Computed values

single Ru adatom on Cu(100) with Cr in a quarter of its top layer
functional: transition-state theory on r2SCAN+rVV10 with PBEsol's prefactor
remark: not checked against measurements; functionals disagree on its spin; the added element's arrangement is assumed
adatom hop rate per path along the easy diffusion direction at 25 °C: 18 s⁻¹
adatom hop rate per path along the easy diffusion direction at 100 °C: 3500 s⁻¹
adatom hop rate per path along the easy diffusion direction at 250 °C: 1.4e+06 s⁻¹
adatom hop rate per path along the easy diffusion direction at 400 °C: 3.9e+07 s⁻¹